vdW-DF3-opt2 gives orthorhombic V3Mo [Cmcm] a density of states within about 0.2 eV of the Fermi energy of 1.353 states/eV per atom.
DFT-r2SCAN predicts that a (100)-oriented surface of tetragonal Nb3Ge2 [P4/mbm] (13.6 Å thick) has a density of states within about 0.2 eV of the Fermi energy of 0.543 states/eV per atom.